formula	symmetry	system	functional	remark	equilibrium activation energy for diffusion by the Zr vacancy mechanism, relative to its most stable site (Zr-rich limit) [eV]	activation energy for Zr-vacancy-mediated diffusion at equilibrium under B-rich conditions, referenced to the most stable site [eV]
ZrB2	P6/mmm	dissolved Bi, rich limits set by the pure elements or spontaneous vacancies, ignoring other compounds	r2SCAN	this method missed its lab check; may not be converged with the cell's size; this route is in doubt	10.06	6.77